Computed values

Task: estimate the r2SCAN result for GB diffusion of Ge in fcc Al, Σ9 (221)[1-10] symmetric tilt boundary (remark: this method missed its lab check).
Answer: substitutional germanium energy relative to the most stable germanium state there 0.00 eV, relative energy of the substitutional Ge–vacancy pair on Al sites, referenced to the most stable Ge state there 0.36 eV and interstitial or interstitialcy Ge defect energy, with the most stable Ge state there as zero 0.52 eV

Task: estimate the r2SCAN result for grain boundary diffusion of Ge along the Σ7 (321)[-111] symmetric tilt boundary in fcc Au (remark: this method missed its lab check).
Answer: substitutional germanium energy relative to the most stable germanium state there 0.00 eV, relative energy of the substitutional Ge–vacancy pair on Au sites, referenced to the most stable Ge state there 0.26 eV and interstitial or interstitialcy Ge defect energy, with the most stable Ge state there as zero 0.38 eV